DFT (r2SCAN) predicts that substitutional indium on the mercury site in ordered Cd0.5Hg0.25Zn0.25S (Pm, no. 6) (on 1 of 4 sublattice sites) has a substitution energy of -0.27 eV.

SCAN+rVV10 predicts that substitutional strontium on the lanthanum site (6-fold site) in La3Al2 (P4/mbm, no. 127) (on 1 of 18 sublattice sites) (remark: doubtful: it includes the strain energy of another functional's geometry) has a substitution energy of 0.55 eV.